Calculated properties

DFT-PBEsol run on tantalum (Ta) in Im3̄m, randomly distributed F interstitials, c = 12.0/100 per lattice site (remark: not fully relaxed) finished: typical nearest-neighbour F–F separation = 2.56 Å, typical nearest-neighbor distance from F to Ta = 2.08 Å, typical nearest-neighbour Ta–Ta separation = 2.72 Å